Task: estimate the DFT-HSE06 result for AuCd-type MoIr (r2SCAN-optimized geometry with lattice parameters b < a < c).
Answer: Sharvin conductance per unit area through the (111) plane 1.12 ×10¹⁵ S/m²

Task: estimate the DFT-r2SCAN result for orthorhombic Ti<sub>3</sub>B<sub>4</sub> [Immm, orthorhombic] (r2SCAN-relaxed structure, a < b < c).
Answer: Sharvin conductance per unit area through the (111) plane 0.611 ×10¹⁵ S/m²

Task: estimate the DFT-r2SCAN result for BaOs4Sb12 [Im-3] (r2SCAN structure).
Answer: Sharvin conductance per unit area through the (001) plane 0.214 ×10¹⁵ S/m², Sharvin conductance per unit area through the (110) plane 0.222 ×10¹⁵ S/m² and Sharvin conductance per unit area through the (111) plane 0.226 ×10¹⁵ S/m²

Q: What does DFT-PBEsol give for antiperovskite La3InN [Pm-3m] (r2SCAN structure) (remark: without dispersion, so weakly bound layers or chains may lie too far apart)?
A: The Sharvin conductance per unit area through the (001) plane is 0.333 ×10¹⁵ S/m², the Sharvin conductance per unit area through the (110) plane is 0.356 ×10¹⁵ S/m² and the Sharvin conductance per unit area through the (111) plane is 0.368 ×10¹⁵ S/m².

Q: What does LAK give for orthorhombic Ca<sub>3</sub>Pd [Pnma, orthorhombic] (r2SCAN cell and atomic positions, with b > a > c)?
A: The Sharvin conductance per unit area through the (001) plane is 0.312 ×10¹⁵ S/m², the Sharvin conductance per unit area through the (100) plane is 0.299 ×10¹⁵ S/m², the Sharvin conductance per unit area through the (010) plane is 0.253 ×10¹⁵ S/m², the Sharvin conductance per unit area through the (110) plane is 0.285 ×10¹⁵ S/m², the Sharvin conductance per unit area through the (101) plane is 0.300 ×10¹⁵ S/m² and the Sharvin conductance per unit area through the (011) plane is 0.297 ×10¹⁵ S/m².

Q: What does LAK give for orthorhombic YRhGe [Pnma, orthorhombic] (r2SCAN-optimized geometry with lattice parameters b < a < c)?
A: The Sharvin conductance per unit area through the (001) plane is 0.263 ×10¹⁵ S/m², the Sharvin conductance per unit area through the (100) plane is 0.274 ×10¹⁵ S/m², the Sharvin conductance per unit area through the (010) plane is 0.377 ×10¹⁵ S/m², the Sharvin conductance per unit area through the (110) plane is 0.357 ×10¹⁵ S/m², the Sharvin conductance per unit area through the (101) plane is 0.286 ×10¹⁵ S/m² and the Sharvin conductance per unit area through the (011) plane is 0.375 ×10¹⁵ S/m².

Q: What does LAK give for ThCr2Si2-type SrCo<sub>2</sub>Si<sub>2</sub> (at the r2SCAN equilibrium geometry)?
A: The Sharvin conductance per unit area through the (001) plane is 0.374 ×10¹⁵ S/m², the Sharvin conductance per unit area through the (100) plane is 0.315 ×10¹⁵ S/m², the Sharvin conductance per unit area through the (110) plane is 0.316 ×10¹⁵ S/m², the Sharvin conductance per unit area through the (101) plane is 0.342 ×10¹⁵ S/m² and the Sharvin conductance per unit area through the (111) plane is 0.325 ×10¹⁵ S/m².

Task: estimate the DFT-HSE06 result for HfRuSi [Ima2] (r2SCAN structure, axes c < a < b).
Answer: Sharvin conductance per unit area through the (111) plane 0.242 ×10¹⁵ S/m²

Task: estimate the LAK result for orthorhombic LuAlSi [Cmcm, orthorhombic] (crystal structure from r2SCAN, cell edges a, c, b in order of increasing length).
Answer: Sharvin conductance per unit area through the (111) plane 0.458 ×10¹⁵ S/m²

Task: estimate the DFT-HSE06 result for cubic Ag [Fm-3m, cubic] (remark: not checked against measurements).
Answer: Sharvin conductance per unit area through the (001) plane 0.849 ×10¹⁵ S/m², Sharvin conductance per unit area through the (110) plane 0.905 ×10¹⁵ S/m², Sharvin conductance per unit area through the (111) plane 0.866 ×10¹⁵ S/m² and orientation-averaged ballistic conductance per unit area 0.878 ×10¹⁵ S/m²

Q: What does DFT-r2SCAN give for hexagonal PbTa<sub>3</sub>S<sub>6</sub> [P6<sub>3</sub>/mcm, hexagonal] (at the r2SCAN equilibrium geometry)?
A: The Sharvin conductance per unit area through the (0001) plane is 0.0579 ×10¹⁵ S/m², the Sharvin conductance per unit area through the (10-10) plane is 0.243 ×10¹⁵ S/m², the Sharvin conductance per unit area through the (11-20) plane is 0.245 ×10¹⁵ S/m² and the Sharvin conductance per unit area through the (10-11) plane is 0.231 ×10¹⁵ S/m².

Q: What does DFT-r2SCAN give for cubic YHg [Pm-3m, cubic] (at the r2SCAN equilibrium geometry)?
A: The Sharvin conductance per unit area through the (001) plane is 0.527 ×10¹⁵ S/m², the Sharvin conductance per unit area through the (110) plane is 0.604 ×10¹⁵ S/m² and the Sharvin conductance per unit area through the (111) plane is 0.628 ×10¹⁵ S/m².